First-principles data

amorphous In-Ga oxide (In:Ga = 1:1), O atom (bonded to 3 Ga; 2.64 Å from the defect) at interstitial H (charge +1; as a hydroxyl; nearest metals Ga at 2.5 Å, Ga at 2.7 Å, In at 2.7 Å, In at 2.7 Å and Ga at 2.8 Å); r²SCAN (remark: such values missed their lab check; a learned potential made the glass); C_Q(¹⁷O) 5.93 MHz; η (EFG) 0.31
Mo(CO)₆* → Mo(CO)₅* + CO* on Mo(110) with 9.1 CO/nm² preadsorbed, surface cell area 1.75 nm²; rev-vdW-DF2 (remark: this method missed its lab check on clean surfaces' barriers); activation barrier relative to the adsorbed reactant 0.70 eV; E_TS − E(gas-phase reactant) -1.87 eV; transition-state energy relative to that on the clean surface, both referenced to the gas phase 2.74 eV
an isolated pair of neutral Y and Hf atoms, lowest electronic state found, the interaction energy over the bare nuclei's repulsion; scalar-relativistic r²SCAN (remark: not checked against measurements; lacks spin-orbit coupling, which matters here); screening function at r = 1.1 Å 0.00379; screening function at r = 1.2 Å 0.00265; screening function at r = 1.3 Å 0.00186; screening function at r = 1.4 Å 0.00130; screening function at r = 1.5 Å 0.000887; screening function at r = 1.6 Å 0.000592
amorphous SiO₂ with a methylated surface, used as a model of SiOCH, having 2.8 Si-CH₃ and 1.4 OH per square nanometer, reaction O-H* + HfCl4 → O-HfCl3* + HCl, 10 Pa gas pressure, 1.45 nm² cell; transition-state theory on r²SCAN+rVV10 (remark: not checked against measurements; one patch of a glass that a learned potential made; the slab may have a lower form); activation energy from the local Arrhenius slope for gaseous product desorption at 250 °C 0.25 eV; log10 of the prefactor of desorption of the gaseous product in s⁻¹ at 250 °C 14.0; log10 of the rate coefficient for desorption of the gaseous product in s⁻¹ at 250 °C 11.6
Si (elemental silicon) (space group Fd3̄m), tensile loading in the [100] direction, uniaxial stress state; RPBE (remark: not checked against measurements); engineering strain at the peak of the tensile stress–strain curve 27.5 %
sapphire (aluminum(III) oxide), Ge_{Al}, charge 0, spin 1/2, about C3 symmetry, nucleus: Ge with 6 O at 1.97 to 2.12 Å, part of the defect and with the most spin; HSE (remark: this charge is never the stable one); C_Q(⁷³Ge) -13.2 MHz; quadrupole asymmetry parameter 0.00; site spin magnetisation (Voronoi-cell integration) 0.391 electrons; s contribution to the site's PAW-sphere spin magnetisation 0.429 electrons; site-projected net spin of p character (PAW sphere) -0.004 electrons; N_d↑ − N_d↓ in the atom's PAW sphere -0.001 electrons
amorphous HfO2 with 6.7 OH per nm², reaction O-H* + Hf(NEtMe)4 → O-Hf(NEtMe)3* + HNEtMe (Hf(NEtMe)4 = tetrakis(ethylmethylamido)hafnium) at a full inhibitor layer of (dimethylamino)trimethylsilane (bound by SiMe3(NMe2) + H* → SiC3H9* + C2H7N; 2.5 per nm²), less one molecule per cell,, 1.19 nm² cell, gas at 10 Pa; transition-state theory on HSE06-D3(BJ)//r²SCAN+rVV10 (remark: not checked against measurements; crowded by its periodic images; one patch of a glass that a learned potential made; the top may be a constrained point on the way into the layer; with estimated vibrations); activation energy for reaction out of the adsorbed state from the Arrhenius equation at 250 °C 0.63 eV; log10 of the surface reaction rate constant relative to the adsorbed state, k in s⁻¹, T = 250 °C 2.0
H-terminated Ge(110) (one H per surface Ge atom), etch step (*Ge)(*GeH)2GeH + HBr(g) → (*Ge)(*GeH)2GeBr + H2(g) (HBr replacing H), 1.36 nm² surface cell; HSE06-D3(BJ)//r²SCAN+rVV10 (remark: r2SCAN+rVV10 missed its lab check on barriers; includes a rearrangement after desorption); largest forward energy span between any two states of the reaction profile, including desorption 1.20 eV